Calculations on the first intermediate in the aqueous oxidation of the Ga-P bond of Ga(OH)2(H2O)-PH2 (a cluster model of GaP) by H2O2 (1 further explicit water, etchant at 1 mol/L, multistep oxidation; at this point: with the bond whole and a new group other than water on the metal) with ωB97M-V/SMD//B3LYP-D4 yield a Wiberg bond index of the Ga–P bond to the leaving group of 0.96, an IAO-derived charge of the gallium center of 1.11 e and an IAO charge q(P) of the leaving atom of -0.20 e.